First-principles data

Task: estimate the rev-vdW-DF2 result for NH₃(ads) on C₂H₅-precovered Ru(0001) with a C₂H₅ areal density of 5.9 × 10^14 cm⁻² (supercell area of 1.02 nm²).
Answer: smallest bond length between N of the adsorbate and Ru of the surface 2.21 Å and nitrogen–hydrogen bond length in the adsorbate 1.02 Å